Computed values

SCAN+rVV10 run on Ga3RhLa (space group I4mm, #107) finished: density of states within about 0.4 eV of the Fermi level = 0.539 states/eV per atom
r2SCAN meta-GGA run on AlNb2C MAX phase (space group P63/mmc, #194), Ge substitutional on C, 1-in-8 replacement finished: density of states within about 0.4 eV of the Fermi level = 0.383 states/eV per atom
r2SCAN meta-GGA run on Ga3Sc10As3 (space group P-62m, #189) (remark: doubtful: the average over energy may be far from the value at the Fermi level itself, and can even change the other way) finished: density of states within about 0.4 eV of the Fermi level = 0.632 states/eV per atom
mBEEF run on PdLi2Sb (space group F-43m, #216), neutral Li monovacancy (next to 4 Li and 4 Pd), periodic cell with 32 atoms finished: density of states within about 0.4 eV of the Fermi level = 0.330 states/eV per atom